At the HSE06 level, RbCu9HgMnSb4S13 (space group P1, triclinic) shows a V/N of 21.5 A^3/atom.
According to HSE06, AgZn2InS4 (space group Pmn2_1, orthorhombic) has a V/N of 22.2 A^3/atom.